Simulation summary

| crystal | case | method | remark | silicon 2p3/2 ionisation energy referred to the adsorbate-free surface's vacuum level after calibration against a single measured line [eV] | silicon 2p3/2 core-electron binding energy shift (ΔCEBE) from the same level in the substrate [eV] |
|---|---|---|---|---|---|
| Si(100)-(2×1) with the dangling bond of every dimer atom saturated by one F | surface Si atom (bonded to F and 2 Si, and to C of the adsorbate; 1.4 Å below the adsorbate-free surface's top heavy atom; one of 2 alike) beside reacted CO (inserted into a surface Si-Si bond), 0.85 nm⁻² coverage | HSE06 ΔSCF on r2SCAN+rVV10 geometries | other products may be lower | 106.87 | 1.15 |
| dehydrated amorphous SiO₂ surface exposing strained silicon atoms and bearing 1.4 free OH groups per square nanometer | surface Si atom (bonded to 4 O, and to N of the adsorbate; 1.5 Å below the adsorbate-free surface's top heavy atom) beside intact adsorbed trisilylamine, 0.69 nm⁻² coverage | PBEsol ΔSCF on r2SCAN+rVV10 geometries | its lab check passed, but had no case like this; one small patch, and a learned potential made the glass; the surface is metastable, as it has a lower form; at best metastable, as a reacted form is lower | 108.99 | 0.42 |